Calculated properties

formula, space group, method, remark, result
CaZnAsCl, R-3m, HSE06 hybrid DFT, -, calculated layer band gap 1.83 eV
Nb3SeBr4Cl3, P3m1, r2SCAN+rVV10, -, calculated layer band gap 1.06 eV
AlPS4, P21/c, HSE06 hybrid DFT, -, calculated layer band gap 3.54 eV
CrBrCl2, C2/m, HSE06 hybrid DFT, -, calculated layer band gap 3.62 eV
LaHBrCl, R3m, r2SCAN+rVV10, -, calculated layer band gap 4.49 eV; calculated layer least direct gap 4.64 eV
gallium(III) sulfide (Ga2S3), Cmc21, HSE06 hybrid DFT, -, calculated layer band gap 2.91 eV
C14H6CoKN2O8, I41/a, HSE06 hybrid DFT, -, calculated layer band gap 4.51 eV
GaGeS, R-3m, HSE06 hybrid DFT, -, calculated layer band gap 0.93 eV
RbTl2NbO4, Pmn21, HSE06 hybrid DFT, -, calculated layer band gap 4.15 eV
C28H22Cd3O20P4, P-1, HSE06 hybrid DFT, -, calculated layer band gap 4.58 eV
ordered PdTe0.5Se1.5, C2/m, r2SCAN+rVV10, -, calculated layer band gap 0.40 eV; calculated layer least direct gap 0.45 eV; calculated layer band gap with spin-orbit coupling 0.24 eV
Ni2CoBr6, C2/m, HSE06 hybrid DFT, -, calculated layer band gap 3.41 eV
CoFeS2, Aem2, HSE06 hybrid DFT, -, calculated layer band gap 1.99 eV
Bi2Sn2Te2S3, P-3m1, HSE06 hybrid DFT, -, calculated layer band gap 0.76 eV
ZrGeTe4, Cmc21, HSE06 hybrid DFT, -, calculated layer band gap 1.27 eV
LuCl3, R-3, HSE06 hybrid DFT, -, calculated layer band gap 6.70 eV
aluminum oxyhydroxide (AlO(OH)), Cmc21, HSE06 hybrid DFT, -, calculated layer band gap 5.74 eV
Pd5Te8Se2, Cm, HSE06 hybrid DFT, -, calculated layer band gap 0.43 eV
Sc3OCl7, P3m1, r2SCAN+rVV10, -, calculated layer band gap 3.86 eV; calculated layer least direct gap 3.89 eV
Sb2OSe2, C2/m, HSE06 hybrid DFT, -, calculated layer band gap 2.22 eV
palladium selenite (PdSeO3), C2/m, HSE06 hybrid DFT, -, calculated layer band gap 1.94 eV
Dy(NO3)3, P21/c, HSE06 hybrid DFT, 4f levels left out, calculated layer band gap 5.37 eV
Pu2TeI2, R-3m, r2SCAN+rVV10, -, calculated layer band gap 0.00 eV
ZnMoTeO6, P21212, HSE06 hybrid DFT, -, calculated layer band gap 4.25 eV
Sr6PN, C2/m, r2SCAN+rVV10, -, calculated layer band gap 0.00 eV
PtIrTe4, P2/m, r2SCAN+rVV10, -, calculated layer band gap 0.00 eV
UH2Br, R-3m, HSE06 hybrid DFT, -, calculated layer band gap 1.69 eV
Sb3AsTe6, P21/m, HSE06 hybrid DFT, -, calculated layer band gap 0.55 eV
C16H22N2O20P4Zn3, P-1, HSE06 hybrid DFT, -, calculated layer band gap 4.24 eV
copper(I) iodide (CuI), P3m1, HSE06 hybrid DFT, -, calculated layer band gap 3.39 eV
PSe2, C2/m, HSE06 hybrid DFT, -, calculated layer band gap 1.24 eV
Ge3Sb2O9, P63/m, HSE06 hybrid DFT, -, calculated layer band gap 5.58 eV